First-principles data

ωB97M-V//ωB97X-D3(BJ) predicts that the gas-phase dissociative ionization e⁻ + ZrCpBr → ZrCp + Br⁺ + 2 e⁻ (remark: not checked against measurements; a ground state's spin is unsure) has a reaction threshold energy from thermochemistry at 0 K of 16.64 eV.
B2GP-PLYP-D3(BJ)//ωB97X-D3(BJ) predicts that the gas-phase dissociative electron attachment e⁻ + SbH2(SMe) → SbH(SMe) + H⁻ (remark: not checked against measurements) has a reaction threshold energy from thermochemistry at 0 K of 2.06 eV.
PBE0-D3(BJ)//ωB97X-D3(BJ) predicts that the gas-phase dissociative electron attachment e⁻ + Rh(EtCp)(cod) → Rh(cod)⁻ + EtCp (cod: 1,5-cyclooctadiene) (remark: not checked against measurements; a ground state's spin is unsure) has a reaction threshold energy from thermochemistry at 0 K of 3.89 eV.
B2GP-PLYP-D3(BJ)//ωB97X-D3(BJ) gives the gas-phase ion-pair formation e⁻ + ScCl2(OEt) → ScCl2⁻ + OEt⁺ (rearranged) + e⁻ (remark: not checked against measurements) a reaction threshold energy from thermochemistry at 0 K of 9.97 eV.
B2GP-PLYP-D3(BJ)//ωB97X-D3(BJ) predicts that the gas-phase ion-pair formation e⁻ + MoOCl(OEt) → MoOCl⁻ + OEt⁺ (rearranged) + e⁻ (remark: not checked against measurements; a ground state's spin is unsure) has a reaction threshold energy from thermochemistry at 0 K of 9.08 eV.
PBE0-D3(BJ)//ωB97X-D3(BJ) predicts that the ionizing electron–RuF(OH) collision producing RuF + OH⁺ + 2e in the gas phase (remark: not checked against measurements) has a reaction threshold energy from thermochemistry at 0 K of 17.03 eV.
ωB97M-V//ωB97X-D3(BJ) gives the gas-phase dissociative electron attachment e⁻ + HfCl4(OMe2) → HfCl3(OMe2)⁻ + Cl (remark: not checked against measurements) a reaction threshold energy from thermochemistry at 0 K of 4.33 eV.
r2SCAN-D4//ωB97X-D3(BJ) gives the gas-phase dissociative ionization e⁻ + RuCpH → RuH⁺ + Cp + 2 e⁻ (remark: not checked against measurements; a ground state's spin is unsure) a reaction threshold energy from thermochemistry at 0 K of 11.99 eV.
PBE0-D3(BJ)//ωB97X-D3(BJ) predicts that the gas-phase ion-pair formation e⁻ + AlHPh → AlPh⁺ + H⁻ + e⁻ (remark: not checked against measurements) has a reaction threshold energy from thermochemistry at 0 K of 8.85 eV.
ωB97M-V//ωB97X-D3(BJ) gives the gas-phase dissociative ionization e⁻ + AlEtCl2 → AlCl2 + C2H5⁺ + 2 e⁻ (remark: not checked against measurements) a reaction threshold energy from thermochemistry at 0 K of 11.41 eV.
r2SCAN-D4//ωB97X-D3(BJ) predicts that the formation of F⁻ and neutral GaF2(thf) by DEA to GaF3(thf) in the gas phase (thf: tetrahydrofuran) (remark: not checked against measurements) has a reaction threshold energy from thermochemistry at 0 K of 2.22 eV.
PBE0-D3(BJ)//ωB97X-D3(BJ) predicts that the dissociative attachment process e + RhCl2(OH) → Cl + RhCl(OH)⁻ in the gas phase (remark: not checked against measurements; a ground state's spin is unsure) has a reaction threshold energy from thermochemistry at 0 K of -0.13 eV.
PBE0-D3(BJ)//ωB97X-D3(BJ) predicts that the process e⁻ + Fe(CO)3(OH2) → Fe(CO)3⁻ + H2O (DEA, gas phase) (remark: not checked against measurements; a ground state's spin is unsure) has a reaction threshold energy from thermochemistry at 0 K of -0.82 eV.
CCSD(T)//ωB97X-D3(BJ) gives the gas-phase dissociative electron attachment e⁻ + WCl3Br → WCl3⁻ + Br (remark: not checked against measurements) a reaction threshold energy from thermochemistry at 0 K of 1.28 eV.
r2SCAN-D4//ωB97X-D3(BJ) predicts that the gas-phase dissociative electron attachment e⁻ + Me2O → OCH3 + CH3⁻ (parent molecule: dimethyl ether) (remark: not checked against measurements) has a reaction threshold energy from thermochemistry at 0 K of 3.27 eV.
ωB97M-V//ωB97X-D3(BJ) predicts that the gas-phase dissociative electron attachment e⁻ + BH2(NMe3) → BH(NMe3) + H⁻ (remark: not checked against measurements; a ground state's spin is unsure) has a reaction threshold energy from thermochemistry at 0 K of 3.30 eV.